Computed values

Within ωB97M-V/SMD//B3LYP-D4, TS2 for In–O bond cleavage in InF₂(H₂O)-OIn(OH)₂(H₂O) (In₂O₃ cluster model) by aqueous HF₂⁻ (3 further explicit waters, etchant at 1 mol/L, a path on which the metal first binds the new group; at this point: In-F forms) is found to have a In-O Wiberg bond order (bond to the leaving group) of 0.39, an intrinsic atomic orbital charge on the central In of 1.66 e, an intrinsic atomic orbital charge on the leaving O of -0.91 e and a In-F Wiberg bond order (forming bond) of 0.07.
CH₃CH(CH₃)CH₂C(CH₃)CH₃* → CH₃CH(CH₃)CHC(CH₃)CH₃* + H* on Ru(10-15) was studied in RPBE//rev-vdW-DF2, where its activation barrier from the adsorbed reactant equals 0.00 eV.
Within DFT (r2SCAN), a Ga atom (neighbours O at 1.84, 1.87, 1.87 and 1.89 Å; nearest metal Ga at 3.09 Å; 4.93 Å from the defect) at an O vacancy holding one H (charge 0; as H on metal; the missing O was bonded to 3 Ga; nearest metals Ga at 1.9 Å, Ga at 2.0 Å, Ga at 3.0 Å, Ga at 3.0 Å and Ga at 3.0 Å) in non-crystalline Ga₂O₃ (remark: a learned potential made the glass; this form is never the stable one in HSE06) is found to have a net s spin on the atom (in its PAW sphere) of 0.009 electrons, a net p spin on the atom (in its PAW sphere) of 0.005 electrons and a net d spin on the atom (in its PAW sphere) of 0.001 electrons.
nitrogen incorporated in place of oxygen in an amorphous In-Zn-O network (In-to-Zn ratio of 5 to 1) (at an O site originally bonded to In at 2.09 Å, In at 2.10 Å, In at 2.16 Å) was studied in hybrid DFT (HSE06) (remark: a learned potential made the glass; not checked against measurements, and a related check on crystals missed; the RPA puts such levels lower in energy; one site in one model; may include the glass's own relaxation), where its transition level below conduction band (+1/-1) equals 0.17 eV.
The reaction SiCl3CH3(g) → SiCl2CH3* + Cl* (dissociative adsorption; SiCl2CH3 goes to the C atom and Cl to the Si atom) at an atom of a step's edge and the lower terrace's nearest (bare C and bare Si) on otherwise H-covered 4H-SiC(0001) with bilayer steps (2.62 nm² cell) was studied in transition-state theory on RPBE//r2SCAN+rVV10 (remark: r2SCAN+rVV10 missed its lab check on barriers), where its log10 of the rate of crossing the barrier in s⁻¹ (from the gas at 1 Torr, per free site, 1100 °C) equals -2.9, its log10 of the rate of crossing the barrier in s⁻¹ (from the gas at 1 Torr, per free site, 1350 °C) equals -2.3 and its log10 of the rate of crossing the barrier in s⁻¹ (from the gas at 1 Torr, per free site, 1600 °C) equals -1.9.
Within HSE06 on r2SCAN+rVV10 geometries, brookite TiO2 with 2 Al for Ti and 2 F for O in 8 formula units (lowest arrangement found, stress-free) (remark: the same calculation in r2SCAN+rVV10 missed its lab check; these methods wrongly put other TiO2 phases below rutile; the brookite cell's phonons weren't tested) is found to have an energy relative to the rutile phase of -15.1 meV per formula unit.
The 11 O atoms (those within 4 Å of the defect) at an O vacancy (charge 0; the missing O was bonded to 1 In and 3 Zn; nearest metals Zn at 1.7 Å, Zn at 1.8 Å, Zn at 2.1 Å, In at 2.2 Å and Zn at 2.9 Å) in amorphous InZnO_x (In/Zn = 1/5) was studied in DFT (r2SCAN) (remark: not checked against measurements; a learned potential made the glass; it may ionize in a larger cell), where its mean initial-state O 1s binding-energy shift (relative to the same atoms without the defect) equals 0.13 eV.
gaseous PtMe3⁻ (anion of: trimethylplatinum) was studied in ωB97M-V//ωB97X-D3(BJ), where its ground-state spin multiplicity equals 1.
Within harmonic transition-state theory on r2SCAN+rVV10//rev-vdW-DF2, CH₃NH* → CH₂NH* + H* on Ni(111) (remark: the same calculation in rev-vdW-DF2 missed its lab check on barriers) is found to have a log10 of the forward rate constant in s⁻¹ (200 °C) of 6.7, a log10 of the forward rate constant in s⁻¹ (300 °C) of 7.8, a log10 of the forward rate constant in s⁻¹ (400 °C) of 8.5 and a log10 of the backward rate constant in s⁻¹ (300 °C, per site at unit coverages) of 6.9.
the I⁺ + P + 2e⁻ channel in the electron ionization of gas-phase PI was studied in ωB97M-V//ωB97X-D3(BJ) (remark: not checked against measurements), where its thermochemical threshold energy at 0 K equals 12.45 eV.
A Zn atom (bonded to 4 O; 3.63 Å from the defect) at an O vacancy (charge +2; the missing O was bonded to 2 In and 1 Zn; nearest metals In at 2.3 Å, Zn at 2.3 Å, In at 2.7 Å, Zn at 2.8 Å and Zn at 2.9 Å) in amorphous InZnO_x (In/Zn = 1/3) was studied in HSE06 on r2SCAN geometries (remark: such values missed their lab check; a learned potential made the glass), where its quadrupole coupling C_Q of ⁶⁷Zn equals -18.7 MHz.
ScCu₂ (space group I4/mmm, no. 139) (r2SCAN structure) was studied in r2SCAN + Boltzmann transport with a constant relaxation time (remark: this method missed its lab check on Hall coefficients for a constant mean free path), where its ordinary weak-field Hall coefficient at 295 K (negative if electron-like) (field along a) equals -2.58 ×10⁻¹⁰ m³/C, its ordinary weak-field Hall coefficient at 295 K (negative if electron-like) (field along c) equals 1.29 ×10⁻¹⁰ m³/C and its ordinary weak-field Hall coefficient at 295 K (negative if electron-like) (averaged over directions) equals -1.29 ×10⁻¹⁰ m³/C.